Simulation summary

transition-state theory with Eckart tunneling on PBE0-D3(BJ)//ωB97X-D3(BJ) gives the homogeneous gas-phase protolytic reaction between Hf(NH2)Cl3 and NH3 producing Hf(NH2)2Cl2 and HCl (remark: the same calculation in ωB97M-V missed its lab check on rates) a log10 of the rate constant in cm³ molecule⁻¹ s⁻¹ (100 °C, high-pressure limit) of -25.4, a log10 of the rate constant in cm³ molecule⁻¹ s⁻¹ (200 °C, high-pressure limit) of -22.9, a log10 of the rate constant in cm³ molecule⁻¹ s⁻¹ (300 °C, high-pressure limit) of -21.1 and a log10 of the rate constant in cm³ molecule⁻¹ s⁻¹ (400 °C, high-pressure limit) of -19.9.
LDA on r2SCAN+rVV10 geometries gives a shorted capacitor of wurtzite AlN (0001) between Ru(0001) electrodes (8 cation planes thick, hcp Ru strained to fit the film, abrupt single-domain model, with 1/3 N removed for each outermost cation at its top interface, polarized toward the top interface) (remark: not checked against measurements; a band edge may be pinned at the Fermi level) an out-of-plane electric field in the film (negative if it opposes the polarization) of -12.9 MV/cm.
DFT-r2SCAN predicts that vacancy-mediated migration of magnesium in Mo2C (space group Pbcn) (substituting for Mo, with an Mo vacancy partner, cell setting a < c < b) (remark: not checked against measurements) has a solute-vacancy binding energy (positive if they attract) of 0.22 eV.
rev-vdW-DF2 predicts that Me-amd_ads → CH3NC(CH3)NCH2_ads + H_ads on Cu(111) (Me-amd: N,N'-dimethylacetamidinate) has a C-H distance in the transition state (breaking bond) of 1.85 Å, a magnitude of the transition state's imaginary frequency (rigid slab) of 567 cm-1, a net Bader charge on the adsorbate in the transition state of -0.50 e and a zero-point correction to the forward barrier of -0.20 eV.